r2SCAN+rVV10 run on Y2MgSe4 in Fd-3m, (310) surface finished: surface energy = 0.77 J/m²
r²SCAN run on Pd6Ag5Sb in Pmmm finished: volume = 16.3 Å³ per atom
RPA on RPBE's orbitals, for r2SCAN's lowest face run on Ta3Ni2 in I4/mmm finished: surface energy by the RPA = 2.68 J/m²
r²SCAN run on Ag8GaAl2 in P21/m finished: density = 8.91 g/cm³, energy above competing phases = 35 meV/atom, cohesive energy = 3.02 eV/atom, states at Fermi level = 0.26 per eV per atom
r²SCAN run on YBiGeO5 in Pbca finished: shear modulus = 55 GPa, Young's modulus = 142 GPa
the study of a defect (r2SCAN, against HSE06's band edges) run on langasite-type Ca3Ga3NbSi2O14, copper at an interstitial site (Cu(i)) finished: defect's formation energy in mid-gap, under the growth that favours it = 1.34 eV, mid-gap cost of interstitial Cu from its element = 1.34 eV
r²SCAN run on ThHf2N4 in Cmcm, (001) surface finished: surface energy = 1.69 J/m²
r²SCAN run on FeNi15Sb4 in P21/m (remark: the magnetic order is undecided) finished: net moment = 0.28 μB per atom
HSE06 run on Ba2(CN2)F2 in P-3m1 finished: calculated band gap = 4.69 eV
r²SCAN run on Zr16B in P-3m1, no spin finished: density = 6.31 g/cm³, cohesive energy = 5.75 eV/atom, states at Fermi level = 0.675 per eV per atom
r²SCAN run on PtAs2 in Pa-3 finished: density = 10.56 g/cm³, energy above competing phases = -328 meV/atom, cohesive energy = 4.40 eV/atom [experiment: density 10.59 g/cm³ (sperrylite, calculated from X-ray cell)]
r²SCAN run on Hf2SiAs3 in P-4m2 finished: net moment = 0.00 μB per atom
r2SCAN+rVV10 run on W2As3 in C2/m finished: density = 11.38 g/cm³, energy above competing phases = -32 meV/atom, cohesive energy = 5.31 eV/atom, states at Fermi level = 0.34 per eV per atom
r2SCAN+U run on La4MgMo2O12 in P-1 finished: bulk modulus = 145 GPa
r²SCAN run on VAsO4 in Pbcn finished: volume = 12.8 Å³ per atom
r²SCAN run on Ac3P2S (105) in Immm finished: surface energy = 0.80 J/m²
r²SCAN run on Zr2Ge (112) in I4/mcm finished: surface energy = 1.96 J/m²
the RPA on formation and cohesion (on r2SCAN's orbitals) run on TiRh2Cu in P4/mmm finished: cohesive energy by the RPA = 5.31 eV per atom
r²SCAN run on Zr3NiC in Cmcm finished: volume = 16.8 Å³ per atom
r²SCAN run on InTi3N2 in P63/mmc finished: surface energy of the lowest termination of the easiest face = 1.58 J/m², work function of the lowest termination of the easiest face = 3.55 eV
r2SCAN+rVV10 run on CrTeCl in P3m1 finished: shear modulus = 16 GPa, Young's modulus = 40 GPa
r2SCAN+D4 run on HfTeSe4 in Cmc21 finished: energy of formation = -0.76 eV per atom
the study of a defect in HSE06 (in r2SCAN's lattice) run on ferroelectric orthorhombic HfO2, substitutional chromium impurity at the hafnium site (CrHf) finished: defect's donor level by HSE06, below the conduction-band bottom = 5.09 eV, defect's acceptor level by HSE06, above the valence-band top = 1.56 eV
r²SCAN run on MgFeIr in Cmcm finished: calculated band gap = 0.00 eV